Relaxed structures from a DFT study of the etch step PF3(g) → F (on 1 Si) + PF2 (on 1 Si), with the surface's Si-Si and Si-Si parted, and Si-Si formed (PF3 breaking its P-F bond) on bare Si(111), with adatoms and rest atoms (2×2)

They can include metastable forms and reference structures, such as a clean host or a free molecule. Learned potentials proposed many of the starting structures, and made any amorphous part.

A slab (F3H12PSi75), relaxed in r2SCAN+rVV10 with the first 36 atoms held:
91
Lattice="13.3149 0 0 -6.6574 11.531 0 0 0 25" pbc="T T F"
H 2.221 0.004 6
H 8.894 0.004 6.002
H 5.542 1.939 6.002
H 12.199 1.91 6.002
H 2.236 3.848 6.002
H 8.879 3.847 6
H -1.115 5.782 6.002
H 5.541 5.754 6.002
H -4.421 7.691 6.002
H 2.221 7.691 6
H -1.116 9.598 6.002
H 5.543 9.626 6.002
Si 2.219 0 7.497
Si 8.877 0 7.497
Si -1.11 1.922 7.497
Si 5.548 1.922 7.497
Si 2.219 3.844 7.497
Si 8.877 3.844 7.497
Si -1.11 5.766 7.497
Si 5.548 5.766 7.497
Si -4.438 7.687 7.497
Si 2.219 7.687 7.497
Si -1.11 9.609 7.497
Si 5.548 9.609 7.497
Si 0 0 8.282
Si 6.657 0 8.282
Si 3.329 1.922 8.282
Si 9.986 1.922 8.282
Si 0 3.844 8.282
Si 6.657 3.844 8.282
Si -3.329 5.766 8.282
Si 3.329 5.766 8.282
Si 0 7.687 8.282
Si 6.657 7.687 8.282
Si -3.329 9.609 8.282
Si 3.329 9.609 8.282
Si 0.065 -0.001 10.626
Si 3.294 1.86 10.627
Si 9.953 1.978 10.625
Si 6.724 3.841 10.625
Si 9.952 5.706 10.627
Si 3.304 5.802 10.621
Si 0.043 7.685 10.621
Si 3.305 9.57 10.623
Si -3.364 9.664 10.626
Si 6.645 0.019 10.664
Si -0.014 3.82 10.663
Si 6.681 7.686 10.664
Si 11.102 0.011 11.102
Si 4.444 3.827 11.094
Si -2.235 7.685 11.101
Si 1.104 1.929 11.524
Si 7.763 1.911 11.52
Si -2.211 3.843 11.525
Si 1.095 5.741 11.456
Si 7.76 5.771 11.523
Si 4.461 7.686 11.463
Si 1.096 9.628 11.464
Si 7.76 9.6 11.522
Si -2.211 11.527 11.524
Si 11.096 0.001 13.374
Si 4.437 3.824 13.366
Si -2.235 7.677 13.373
Si 4.291 0.002 13.926
Si 1.16 1.786 13.926
Si 7.824 2.039 13.919
Si 10.953 3.824 13.927
Si 7.847 5.643 13.924
Si 1.06 5.686 13.856
Si 4.519 7.687 13.863
Si -5.475 9.714 13.922
Si 1.064 9.68 13.864
Si 2.213 7.68 14.295
Si 9.025 0.047 14.513
Si 12.144 1.82 14.471
Si 5.489 2.003 14.463
Si 2.362 3.779 14.506
Si 5.519 5.604 14.499
Si -1.24 5.859 14.514
Si -4.335 7.679 14.471
Si -1.236 9.501 14.509
Si 5.514 9.762 14.514
Si 8.871 3.833 15.023
Si -4.446 11.521 15.023
Si 11.117 0.04 15.901
Si 4.463 3.797 15.865
Si -2.274 7.684 15.888
P 2.217 7.677 16.554
F 2.974 6.536 17.252
F 0.853 7.596 17.259
F 2.829 8.902 17.252

A slab (F3H12PSi75, net moment 2 μB), relaxed in r2SCAN+rVV10 with the first 36 atoms held:
91
Lattice="13.3149 0 0 -6.6574 11.531 0 0 0 25" pbc="T T F"
H 2.221 0.004 6
H 8.894 0.004 6.002
H 5.542 1.939 6.002
H 12.199 1.91 6.002
H 2.236 3.848 6.002
H 8.879 3.847 6
H -1.115 5.782 6.002
H 5.541 5.754 6.002
H -4.421 7.691 6.002
H 2.221 7.691 6
H -1.116 9.598 6.002
H 5.543 9.626 6.002
Si 2.219 0 7.497
Si 8.877 0 7.497
Si -1.11 1.922 7.497
Si 5.548 1.922 7.497
Si 2.219 3.844 7.497
Si 8.877 3.844 7.497
Si -1.11 5.766 7.497
Si 5.548 5.766 7.497
Si -4.438 7.687 7.497
Si 2.219 7.687 7.497
Si -1.11 9.609 7.497
Si 5.548 9.609 7.497
Si 0 0 8.282
Si 6.657 0 8.282
Si 3.329 1.922 8.282
Si 9.986 1.922 8.282
Si 0 3.844 8.282
Si 6.657 3.844 8.282
Si -3.329 5.766 8.282
Si 3.329 5.766 8.282
Si 0 7.687 8.282
Si 6.657 7.687 8.282
Si -3.329 9.609 8.282
Si 3.329 9.609 8.282
Si 3.291 1.857 10.628
Si 9.96 1.979 10.624
Si 6.735 3.846 10.628
Si 9.96 5.71 10.625
Si 3.304 5.813 10.627
Si 0.041 7.693 10.622
Si 3.306 9.579 10.622
Si -3.363 9.663 10.624
Si -6.593 11.528 10.625
Si 6.646 0.022 10.665
Si -0.015 3.822 10.665
Si 6.687 7.691 10.665
Si 11.105 0.013 11.117
Si 4.447 3.831 11.068
Si -2.232 7.689 11.116
Si 1.103 1.929 11.525
Si 7.769 1.913 11.523
Si -2.212 3.846 11.531
Si 1.092 5.746 11.462
Si 7.767 5.777 11.525
Si 4.467 7.695 11.462
Si 1.098 9.633 11.47
Si 7.764 9.605 11.532
Si -2.21 11.526 11.523
Si 4.451 3.829 13.342
Si 11.107 0.013 13.379
Si -2.23 7.688 13.378
Si 1.152 1.78 13.93
Si 7.851 2.04 13.927
Si 10.97 3.83 13.931
Si 1.047 5.706 13.866
Si 7.874 5.661 13.929
Si 4.524 7.716 13.866
Si -5.47 9.713 13.932
Si 1.063 9.696 13.873
Si -2.361 11.521 13.928
Si 2.216 7.696 14.297
Si 5.508 1.994 14.443
Si 9.05 0.049 14.532
Si 12.136 1.813 14.509
Si 2.355 3.787 14.474
Si 5.533 5.623 14.471
Si -1.25 5.88 14.535
Si -4.305 7.695 14.509
Si -1.234 9.487 14.533
Si 5.521 9.79 14.539
Si 8.885 3.843 15.026
Si -4.44 11.525 15.027
Si 4.464 3.805 15.766
Si 11.119 0.044 15.96
Si -2.264 7.688 15.958
P 2.224 7.684 16.553
F 3.032 6.565 17.235
F 0.869 7.533 17.262
F 2.789 8.923 17.265

A slab (F3H12PSi75), relaxed in r2SCAN+rVV10 with the first 36 atoms held:
91
Lattice="13.3149 0 0 -6.6574 11.531 0 0 0 25" pbc="T T F"
H 2.221 0.004 6
H 8.894 0.004 6.002
H 5.542 1.939 6.002
H 12.199 1.91 6.002
H 2.236 3.848 6.002
H 8.879 3.847 6
H -1.115 5.782 6.002
H 5.541 5.754 6.002
H -4.421 7.691 6.002
H 2.221 7.691 6
H -1.116 9.598 6.002
H 5.543 9.626 6.002
Si 2.219 0 7.497
Si 8.877 0 7.497
Si -1.11 1.922 7.497
Si 5.548 1.922 7.497
Si 2.219 3.844 7.497
Si 8.877 3.844 7.497
Si -1.11 5.766 7.497
Si 5.548 5.766 7.497
Si -4.438 7.687 7.497
Si 2.219 7.687 7.497
Si -1.11 9.609 7.497
Si 5.548 9.609 7.497
Si 0 0 8.282
Si 6.657 0 8.282
Si 3.329 1.922 8.282
Si 9.986 1.922 8.282
Si 0 3.844 8.282
Si 6.657 3.844 8.282
Si -3.329 5.766 8.282
Si 3.329 5.766 8.282
Si 0 7.687 8.282
Si 6.657 7.687 8.282
Si -3.329 9.609 8.282
Si 3.329 9.609 8.282
Si 0.07 0.001 10.626
Si 3.295 1.862 10.626
Si 9.952 1.983 10.625
Si 6.73 3.845 10.627
Si 9.951 5.704 10.626
Si 3.296 5.827 10.625
Si 0.073 7.689 10.626
Si 3.294 9.548 10.626
Si -3.36 9.667 10.627
Si 6.662 0.002 10.665
Si -0.001 3.849 10.663
Si 6.657 7.686 10.665
Si 11.096 0 11.068
Si 4.44 3.844 11.068
Si -2.215 7.682 11.069
Si 4.459 0.001 11.512
Si 1.101 1.941 11.507
Si 7.761 1.91 11.518
Si -2.203 3.844 11.515
Si 1.105 5.754 11.515
Si 7.76 5.78 11.519
Si 4.455 7.688 11.518
Si 1.103 9.624 11.519
Si 7.759 9.594 11.512
Si 11.095 0.005 13.335
Si 4.446 3.854 13.336
Si -2.218 7.699 13.338
Si 4.318 0.006 13.91
Si 1.171 1.825 13.907
Si 7.84 2.049 13.922
Si 10.954 3.848 13.917
Si 7.842 5.647 13.924
Si 1.183 5.893 13.918
Si 4.296 7.692 13.921
Si 1.183 9.49 13.924
Si -5.486 9.718 13.91
Si 12.148 1.835 14.448
Si 2.332 3.853 14.448
Si -1.159 5.857 14.446
Si 8.985 0.004 14.452
Si 5.497 2.024 14.455
Si 5.497 5.679 14.452
Si -4.321 7.687 14.458
Si -1.161 9.514 14.458
Si 5.491 9.707 14.454
Si 2.218 0.008 14.96
Si 8.88 3.847 15.03
Si 2.22 7.69 15.03
Si 11.098 0.006 15.735
Si 4.438 3.848 15.735
Si -2.212 7.683 15.742
P -3.658 10.259 17.672
F 3.617 0.124 18.067
F -5.141 10.51 18.147
F -3.194 9.5 18.992

A slab (F3H12PSi75), relaxed in r2SCAN+rVV10 with the first 36 atoms held:
91
Lattice="13.3149 0 0 -6.6574 11.531 0 0 0 25" pbc="T T F"
H 2.221 0.004 6
H 8.894 0.004 6.002
H 5.542 1.939 6.002
H 12.199 1.91 6.002
H 2.236 3.848 6.002
H 8.879 3.847 6
H -1.115 5.782 6.002
H 5.541 5.754 6.002
H -4.421 7.691 6.002
H 2.221 7.691 6
H -1.116 9.598 6.002
H 5.543 9.626 6.002
Si 2.219 0 7.497
Si 8.877 0 7.497
Si -1.11 1.922 7.497
Si 5.548 1.922 7.497
Si 2.219 3.844 7.497
Si 8.877 3.844 7.497
Si -1.11 5.766 7.497
Si 5.548 5.766 7.497
Si -4.438 7.687 7.497
Si 2.219 7.687 7.497
Si -1.11 9.609 7.497
Si 5.548 9.609 7.497
Si 0 0 8.282
Si 6.657 0 8.282
Si 3.329 1.922 8.282
Si 9.986 1.922 8.282
Si 0 3.844 8.282
Si 6.657 3.844 8.282
Si -3.329 5.766 8.282
Si 3.329 5.766 8.282
Si 0 7.687 8.282
Si 6.657 7.687 8.282
Si -3.329 9.609 8.282
Si 3.329 9.609 8.282
Si 0.069 0.002 10.627
Si 3.293 1.863 10.624
Si 9.953 1.985 10.624
Si 6.73 3.847 10.624
Si 9.953 5.707 10.626
Si 3.296 5.826 10.627
Si 0.072 7.687 10.625
Si 3.295 9.548 10.625
Si -3.364 9.671 10.624
Si 6.659 0.002 10.665
Si 0.001 3.845 10.669
Si 6.658 7.689 10.668
Si 11.094 0.001 11.069
Si 4.441 3.842 11.069
Si -2.217 7.69 11.069
Si 4.453 0.001 11.511
Si 1.102 1.936 11.52
Si 7.761 1.911 11.511
Si -2.203 3.846 11.519
Si 1.104 5.753 11.52
Si 7.761 5.781 11.519
Si 4.455 7.687 11.519
Si 1.103 9.622 11.512
Si 7.759 9.598 11.519
Si 11.101 0.005 13.337
Si 4.437 3.85 13.337
Si -2.217 7.692 13.338
Si 4.294 0.004 13.91
Si 1.183 1.8 13.925
Si 7.842 2.052 13.91
Si 10.952 3.848 13.924
Si 7.842 5.644 13.923
Si 1.184 5.893 13.925
Si 4.295 7.691 13.924
Si 1.185 9.486 13.911
Si -5.475 9.737 13.925
Si 8.978 0.003 14.449
Si 5.499 2.011 14.449
Si 12.152 1.833 14.452
Si 2.329 3.846 14.452
Si 5.497 5.676 14.451
Si -1.161 5.863 14.452
Si -4.329 7.691 14.451
Si -1.157 9.527 14.45
Si 5.494 9.705 14.451
Si 2.225 0.003 15.035
Si 8.876 3.843 15.035
Si 2.219 7.694 15.035
Si 11.089 0.004 15.735
Si 4.446 3.841 15.734
Si -2.215 7.695 15.735
P 6.656 0.009 17.106
F 5.295 0.023 17.892
F 7.352 1.197 17.864
F 0.683 10.36 17.886

A slab (F3H12PSi75), relaxed in r2SCAN+rVV10 with the first 36 atoms held:
91
Lattice="13.3149 0 0 -6.6574 11.531 0 0 0 25" pbc="T T F"
H 2.221 0.004 6
H 8.894 0.004 6.002
H 5.542 1.939 6.002
H 12.199 1.91 6.002
H 2.236 3.848 6.002
H 8.879 3.847 6
H -1.115 5.782 6.002
H 5.541 5.754 6.002
H -4.421 7.691 6.002
H 2.221 7.691 6
H -1.116 9.598 6.002
H 5.543 9.626 6.002
Si 2.219 0 7.497
Si 8.877 0 7.497
Si -1.11 1.922 7.497
Si 5.548 1.922 7.497
Si 2.219 3.844 7.497
Si 8.877 3.844 7.497
Si -1.11 5.766 7.497
Si 5.548 5.766 7.497
Si -4.438 7.687 7.497
Si 2.219 7.687 7.497
Si -1.11 9.609 7.497
Si 5.548 9.609 7.497
Si 0 0 8.282
Si 6.657 0 8.282
Si 3.329 1.922 8.282
Si 9.986 1.922 8.282
Si 0 3.844 8.282
Si 6.657 3.844 8.282
Si -3.329 5.766 8.282
Si 3.329 5.766 8.282
Si 0 7.687 8.282
Si 6.657 7.687 8.282
Si -3.329 9.609 8.282
Si 3.329 9.609 8.282
Si 3.304 1.868 10.629
Si 9.956 1.993 10.631
Si 6.735 3.852 10.631
Si 9.957 5.713 10.617
Si 3.285 5.829 10.632
Si 0.062 7.688 10.617
Si 3.285 9.549 10.631
Si -3.35 9.65 10.613
Si -6.596 11.527 10.63
Si -0.009 3.862 10.667
Si 6.653 7.673 10.664
Si 0.017 11.529 10.664
Si 11.086 0.001 11.073
Si 4.445 3.854 11.072
Si -2.213 7.68 11.089
Si 1.097 1.946 11.484
Si 7.761 1.913 11.519
Si -2.206 3.854 11.536
Si 1.096 5.761 11.536
Si 7.772 5.782 11.533
Si 4.451 7.69 11.519
Si 1.096 9.615 11.532
Si 7.764 9.583 11.484
Si -2.192 11.522 11.484
Si 11.084 0.011 13.343
Si 4.44 3.864 13.341
Si -2.214 7.685 13.317
Si 1.108 1.929 13.886
Si 7.848 2.053 13.926
Si 10.958 3.894 13.945
Si 7.859 5.664 13.94
Si 1.138 5.91 13.945
Si 4.287 7.687 13.926
Si 1.156 9.481 13.94
Si -5.524 9.579 13.88
Si -2.203 11.498 13.88
Si 12.101 1.847 14.478
Si 5.506 2.044 14.465
Si 2.34 3.897 14.477
Si 5.513 5.688 14.452
Si -1.203 5.929 14.541
Si -4.234 7.656 14.545
Si -1.18 9.42 14.544
Si 5.466 9.709 14.466
Si 2.309 11.524 14.453
Si -4.434 11.526 14.571
Si 8.876 3.85 15.038
Si 2.216 7.693 15.037
Si 4.452 3.867 15.747
Si 11.071 0.002 15.75
Si -2.212 7.68 15.936
P -4.298 11.291 16.877
F 0.822 0.011 17.252
F 2.91 1.218 17.252
F -2.218 7.691 17.535
